monoclinic ordered Cs0.2K0.4Na0.4H (C2/m, no. 12); hybrid DFT (HSE06); calculated band gap Eg: 3.57 eV
rhombohedral Hf2AlC (R-3m, no. 166), in the Hf2GaC lattice; DFT (r2SCAN); average nearest-neighbor distance ⟨dNN⟩: 2.425 Å; mean Al-site bond distance (CN = 12): 3.102 Å
ZrTi2Co6Ge3 (Immm); DFT (LDA); net spin moment: 0.40 Bohr magnetons per atom
tetragonal AgCu2AuSn2 (I4mm, no. 107), shear strain of +1.8% between the [110] and [001] directions; PET-OMat-S (machine-learned potential) (remark: doubtful: the result may have an error that comes from the set-up or the analysis; without LO-TO splitting); highest Γ-point phonon frequency: 169 1/cm